{"compound": "MgAg3", "system": "(0001)-oriented film, approximately 7 Å thick, with Cd on the outermost Ag sites", "method": "r2SCAN", "density of states within about 0.2 eV of the Fermi level [states/eV per atom]": 0.385}
{"compound": "YHf4Ru5(110) surface", "space_group": "P4/mmm", "system": "6.9 Å thick", "method": "HSE03", "density of states within about 0.2 eV of the Fermi level [states/eV per atom]": 0.669}
{"compound": "Mn2CoZn", "system": "(110)-oriented film, approximately 8 Å thick, with Ge on the outermost Zn sites", "method": "HSE12s", "density of states within about 0.2 eV of the Fermi level [states/eV per atom]": 0.163, "spin polarisation near the Fermi level [%]": 33.73, "largest spin moment on one atom [μB]": 4.209}
{"compound": "Fe4Co3", "system": "(001)-oriented film, approximately 10 Å thick, {100} in cubic notation, with manganese replacing the outermost iron", "method": "WC", "density of states within about 0.2 eV of the Fermi level [states/eV per atom]": 0.424, "spin polarisation near the Fermi level [%]": -22.31, "largest spin moment on one atom [μB]": 3.671}
{"compound": "CaLa4N4(101) surface", "space_group": "I4/m", "system": "8.9 Å thick", "method": "WC", "density of states within about 0.2 eV of the Fermi level [states/eV per atom]": 0.667}
{"compound": "SrFeB", "space_group": "P4/nmm", "system": "(100) surface, 9.2 Å film", "method": "HSE06", "density of states within about 0.2 eV of the Fermi level [states/eV per atom]": 0.329, "spin polarisation near the Fermi level [%]": 12.08, "largest spin moment on one atom [μB]": 2.290}
{"compound": "Cr4N(010) surface", "space_group": "Fdd2", "system": "9.2 Å thick", "method": "EV93", "density of states within about 0.2 eV of the Fermi level [states/eV per atom]": 0.971}
{"compound": "HfZn2Ga2", "space_group": "Cmcm", "method": "PBEsol", "density of states within about 0.2 eV of the Fermi level [states/eV per atom]": 0.321, "shear modulus (Hill average) [GPa]": 70.71, "Young's modulus (Hill average) [GPa]": 175.0, "Poisson's ratio (Hill average)": 0.237, "longitudinal speed of sound in a polycrystal [km/s]": 4.662, "transverse speed of sound in a polycrystal [km/s]": 2.736}
{"compound": "TlCuF3", "space_group": "I4/mcm", "system": "(100) surface, 8.9 Å film", "method": "HSE06", "density of states within about 0.2 eV of the Fermi level [states/eV per atom]": 0.171}
{"compound": "NbSiSb(100) surface", "space_group": "P4/nmm", "system": "9.1 Å thick", "method": "r2SCAN+SOC", "density of states within about 0.2 eV of the Fermi level [states/eV per atom]": 0.504}
{"compound": "WPd3", "system": "(100) film, about 9 Å thick ({0001} on the underlying hexagonal axes), with Ni for the outermost Pd", "method": "HSE12s", "density of states within about 0.2 eV of the Fermi level [states/eV per atom]": 0.660}
{"compound": "MgSc3In2", "system": "(110)-oriented film, approximately 8 Å thick, with Ga on the outermost In sites", "method": "HSEsol", "density of states within about 0.2 eV of the Fermi level [states/eV per atom]": 0.806}
{"compound": "Hf2GaN(10-10) surface", "space_group": "P63/mmc", "system": "13.8 Å thick", "method": "v2-sregTM", "density of states within about 0.2 eV of the Fermi level [states/eV per atom]": 0.505}
{"compound": "TiFe2Rh", "system": "(110) film, about 8 Å thick", "method": "r2SCAN", "remark": "doubtful", "density of states within about 0.2 eV of the Fermi level [states/eV per atom]": 0.684, "spin polarisation near the Fermi level [%]": -25.34, "largest spin moment on one atom [μB]": 3.120}
{"compound": "SrMgAg2Ga2", "system": "(10-10)-oriented film, approximately 12 Å thick, with Hg on the outermost Ag sites", "method": "PBEsol", "remark": "doubtful", "density of states within about 0.2 eV of the Fermi level [states/eV per atom]": 0.395}
{"compound": "LaY3In2(110) surface", "space_group": "Pmc21", "system": "9.3 Å thick", "method": "HSE06", "density of states within about 0.2 eV of the Fermi level [states/eV per atom]": 0.530}
{"compound": "Cr5Mn", "system": "(100)-oriented film, approximately 13 Å thick, {100} in cubic notation, with iron replacing the outermost chromium", "method": "PBEsol", "remark": "doubtful", "density of states within about 0.2 eV of the Fermi level [states/eV per atom]": 1.168, "spin polarisation near the Fermi level [%]": -14.06, "largest spin moment on one atom [μB]": 2.280}
{"compound": "PdNi2Sn4", "space_group": "C2/m", "method": "HSE06", "density of states within about 0.2 eV of the Fermi level [states/eV per atom]": 0.285}
{"compound": "MoReSe4", "space_group": "Pmmn", "system": "ultrathin sheet, 1-layer", "method": "LDA", "density of states within about 0.2 eV of the Fermi level [states/eV per atom]": 0.480}
{"compound": "Hf2CuIn", "space_group": "I4/mmm", "method": "HSE06", "density of states within about 0.2 eV of the Fermi level [states/eV per atom]": 0.458}
{"compound": "SrLaAuGe", "space_group": "F-43m", "method": "WC", "density of states within about 0.2 eV of the Fermi level [states/eV per atom]": 0.192, "mean Fermi velocity [10⁵ m/s]": 3.918}
{"compound": "Y6CSe3S2", "space_group": "C2/m", "system": "(100) surface, 9.5 Å film", "method": "LDA", "density of states within about 0.2 eV of the Fermi level [states/eV per atom]": 0.502}
{"compound": "Fe2NiAs", "space_group": "I4/mmm", "system": "(100) surface, 3.5 Å film", "method": "PBEsol", "density of states within about 0.2 eV of the Fermi level [states/eV per atom]": 0.950, "spin polarisation near the Fermi level [%]": -43.31, "largest spin moment on one atom [μB]": 2.763}
{"compound": "Ag8In2Sn(110) surface", "space_group": "C2/m", "system": "8.1 Å thick", "method": "r2SCAN+D3(BJ)", "density of states within about 0.2 eV of the Fermi level [states/eV per atom]": 0.317}
{"compound": "Ca2Pd6Ge3(10-10) surface", "space_group": "P-62m", "system": "12.6 Å thick", "method": "HSE06", "density of states within about 0.2 eV of the Fermi level [states/eV per atom]": 0.349}
{"compound": "MgHfIr2", "space_group": "Fm-3m", "method": "PBEsol", "density of states within about 0.2 eV of the Fermi level [states/eV per atom]": 0.094}
{"compound": "La3CSb(10-10) surface", "space_group": "P63/mmc", "system": "18.1 Å thick", "method": "r2SCAN", "density of states within about 0.2 eV of the Fermi level [states/eV per atom]": 1.021}
{"compound": "SrZn2In", "space_group": "R3m", "method": "HSE06", "density of states within about 0.2 eV of the Fermi level [states/eV per atom]": 0.360, "mean Fermi velocity [10⁵ m/s]": 7.713}
{"compound": "La6PS5(010) surface", "space_group": "C2/m", "system": "18.6 Å thick", "method": "r2SCAN+SOC", "density of states within about 0.2 eV of the Fermi level [states/eV per atom]": 0.458}
{"compound": "NbFeP(010) surface", "space_group": "Pnma", "system": "5.3 Å thick", "method": "LDA", "density of states within about 0.2 eV of the Fermi level [states/eV per atom]": 1.085, "spin polarisation near the Fermi level [%]": -8.63, "largest spin moment on one atom [μB]": 0.803}
{"compound": "TaSnSe2(11-20) surface", "space_group": "P63/mmc", "system": "5.1 Å thick", "method": "v2-sregTM", "density of states within about 0.2 eV of the Fermi level [states/eV per atom]": 0.543}
{"compound": "Ni2ZnAl2", "space_group": "P-3m1", "system": "(0001) surface, 14.6 Å film", "method": "HSE06", "density of states within about 0.2 eV of the Fermi level [states/eV per atom]": 0.372}